First-principles data

[a learned potential, in random cells that it relaxed and DFT didn't] monoclinic lutetium scandium tungsten nitride (LuScW2N6) [Pc], pair: Lu Sc: chemical ordering energy from an ML potential on its own optimized structures, without DFT reoptimization = -1 meV/atom
[a learned potential, in random cells that it relaxed and DFT didn't] hexagonal Hf3Zr3PdBi2 intermetallic [P-62m], pair: Hf Zr: chemical ordering energy from an ML potential on its own optimized structures, without DFT reoptimization = 38 meV/atom
[a learned potential, in random cells that it relaxed and DFT didn't] hexagonal Cs2KBi intermetallic [P63/mmc], pair: Cs K: chemical ordering energy from an ML potential on its own optimized structures, without DFT reoptimization = 33 meV/atom
[a learned potential, in random cells that it relaxed and DFT didn't] orthorhombic ruthenium rhodium arsenide (RuRhAs2) [Pmn21], pair: Rh Ru: chemical ordering energy from an ML potential on its own optimized structures, without DFT reoptimization = -4 meV/atom